monoclinic InGa₃Al₂P₄As₂ [Cm] / PBEsol (remark: doubtful) / average ε_∞: 10.74 / mean long-wavelength refractive index: 3.277
Ag2Bi2SeTe3 [C2/m] / HSE06 / E_f: -0.20 eV/atom
SrRuTeO6 [P312], at 5 GPa / vdW-DF2 / max. atomic spin moment m_s: 1.475 μ_B
orthorhombic Sr₃AsP [Pmmn] / PBEsol / atomic volume: 31.2 Å³/atom
monoclinic ordered Hf₁.₅Zr₀.₅TaN₃ [C2] / PET-OMAD-S (machine-learned potential) / atomic volume: 11.1 Å³/atom
monoclinic Rb₂ZrCl₂I₄ [C2/m], +1.5% biaxial strain in the (001) plane / HSE06 / atomic volume: 41.6 Å³/atom
TiPt2Se3Te3 [P3m1] / rVV10 (remark: without LO-TO splitting) / maximum zone-center phonon frequency (no LO-TO splitting): 254 cm-1
tetragonal BaVNiAs₂ [I-4m2] / PBEsol / atomic volume: 20.2 Å³/atom
orthorhombic Li₄Br₂IClF₄ [Amm2] / r2SCAN / lowest zone-center optical phonon frequency (negative if imaginary): -213.5 cm-1
CsF2 [I4/mmm], +5.4% shear strain between [110] and [001] / r2SCAN+SOC / calculated electronic band gap: 0.00 eV
GaBP2 [P-4m2], -1.6% uniaxial strain along [100] / LDA / atomic volume: 15.2 Å³/atom
Mg6Se5S [P-62m] / HLE16 / average ε_∞: 5.268 / mean long-wavelength refractive index: 2.295 / n_e − n_o: -0.022
rhombohedral Ba₂PtSe [R-3m] / PBEsol / orientationally averaged effective hole mass (harmonic average): 0.280 m₀ / G_Hill: 20.53 GPa / polycrystalline Young's modulus (Hill): 52.89 GPa / elastic stiffness constant C11: 67.66 GPa / elastic stiffness constant C12: 24.45 GPa
hexagonal Ni₃CuSn₂ [P6/mmm] / PBEsol / E_f: -0.05 eV/atom
SnGeO2 [P4/nmm], +2% uniaxial strain along [100], other dimensions held / rev-vdW-DF2 / energy relative to the unstrained structure: 1.993 meV atom⁻¹ / applied uniaxial stress (σ > 0 for tension): 1.840 GPa
tetragonal Pt₅Al [P4/mmm] / LAK / electronic density of states near the Fermi level (within about 0.2 eV): 1.070 states/eV per atom
monoclinic Sr₂PbSnO₆ [P2₁/c] / r2SCAN+rVV10 / orientationally averaged effective hole mass (harmonic average): 2.166 m₀
tetragonal ZnIn₂Se₄ [P-42m], +1% biaxial strain in the (001) plane / HISS / calculated electronic band gap: 2.22 eV; vs expt.: unstrained ZnIn2Se4 (defect chalcopyrite, I-4): band gap = 1.82 eV (298 K)
rhombohedral ordered In₀.₄Al₀.₆N [R3m], +1% biaxial strain in the (0001) plane / PBEsol (remark: doubtful) / static dielectric constant: 10.8
ZnHgSeTe [Cm] / PBEsol / E_f: -0.30 eV/atom
monoclinic Sr₂N₂Cl [C2/c], -3% biaxial strain in the (001) plane / HSE06 / atomic volume: 19.1 Å³/atom
Be3Hg2SSe4 [R3m] / r2SCAN (remark: doubtful: the gap is so narrow that the bands may be inverted) / average electron effective mass: 0.08 m₀
Au2ZnSnTe4 [I-42m] / r2SCAN (remark: without LO-TO splitting) / maximum zone-center phonon frequency (no LO-TO splitting): 180 cm-1
orthorhombic MnFeB₂ [Amm2], +4.5% biaxial strain in the (001) plane, other dimensions held / PBEsol (remark: without LO-TO splitting) / maximum zone-center phonon frequency (no LO-TO splitting): 662 cm-1
ZrVN [P3m1] / HSE06 / electronic density of states near the Fermi level (within about 0.2 eV): 0.280 states/eV per atom / average v_F: 3.661 10⁵ m/s / G_Hill: 86.24 GPa / polycrystalline Young's modulus (Hill): 227.9 GPa / elastic stiffness constant C11: 380.3 GPa / elastic stiffness constant C12: 132.8 GPa
hexagonal Zr₃Ir₂CuAl₃ [P-62m] / r2SCAN / E_f: -0.83 eV/atom
trigonal MgZn₅S₃Se₃ [P3m1], +1.2% biaxial strain in the (0001) plane / MACE-MPA-0 (machine-learned potential) / atomic volume: 22.9 Å³/atom
tetragonal ScNbSn [P4/nmm], on the lattice of ScNbGe / r2SCAN+D3(BJ) / electronic density of states near the Fermi level (within about 0.2 eV): 0.878 states/eV per atom
cubic NiAu₃In₈ [Pm-3m] / r2SCAN / ρ: 9.629 g/cc / avg. NN distance r_NN: 2.723 Å / unit-cell parameter a: 6.467 Å / average distance from Au to its 8 nearest neighbors: 2.841 Å / average distance from Ni to its 8 nearest neighbors: 2.683 Å
orthorhombic LaCo₂Ga₅ [Immm] / r2SCAN+rVV10 / E_f: -0.43 eV/atom
monoclinic Sr₂LaTaO₆ [C2/m] / PBEsol / E_f: -3.15 eV/atom
trigonal BaIrSiO₆ [P312], -1% uniaxial strain along [11-20] / vdW-DF-C09 / magnetization M: 0.14 μB per atom